DFT results

DFT (PBEsol) gives AlPtRuTi (I-4m2) a calculated Eg of 0.00 eV.

hybrid DFT (HSE06) gives ordered Ga0.5Al0.5As (Pmm2) (in the unit cell of GaAlP2) a calculated Eg^dir of 1.827 eV.

hybrid DFT (HSE06) predicts that Zr3N (P6322) (remark: without LO-TO splitting) has a highest Γ-point phonon frequency of 505 cm-1.

r2SCAN+rVV10 predicts that VMoTe4 (P-6m2) (remark: doubtful: the gap is so narrow that the bands may be crossed or inverted) has a calculated Eg of 0.11 eV.

PET-OMat-S (machine-learned potential) predicts that In2AsN (P4/mmm) has a lowest optical phonon frequency at Γ (imaginary shown as negative) of -191.4 cm-1.

DFT-LDA predicts that Co3PdGeSi3 (R3) (remark: doubtful: it includes the strain energy of another functional's geometry) has a ΔHf of -0.53 eV atom⁻¹.

DFT (r2SCAN) predicts that Al3Co5 (Im-3m) has a volume of 11.4 A^3/atom.

rVV10 gives Y4Ge2BrCl3 (Cm) a K0 of 31 GPa.

hybrid DFT (HSE06) gives W3MoSe2Te6 (P3m1) a calculated Eg of 0.60 eV.

DFT-LDA predicts that SnCa2GeSe4 (P2/m) ((001) in-plane biaxial strain of -2.25%) has a calculated Eg of 0.90 eV.

HISS+SOC predicts that Al5P2AsSb2 (R3m) ((0001) in-plane biaxial strain of -2%) has a calculated Eg of 0.63 eV.

WC gives CoZr2 (I4/mcm) a density of states within about 0.4 eV of the Fermi energy of 1.135 states/eV per atom.

hybrid DFT (HSE06) gives Pb2Ge2STe3 (R3m) a lowest optical phonon frequency at Γ (imaginary shown as negative) of 29.55 cm-1.

r2SCAN+D3(BJ)-ATM gives NbTiBa2O6 (Fm-3m) (under an applied pressure of 4 GPa) a volume of 12.9 A^3/atom.

r2SCAN+SOC gives Ga4LaCa (Imm2) a density of states within about 0.2 eV of the Fermi energy of 0.433 states/eV per atom.

EAM (force field) predicts that C16 Zr2Ni (I4/mcm) (+0.75% uniaxial strain along [110]) (remark: without LO-TO splitting) has a highest Γ-point phonon frequency of 263 cm-1.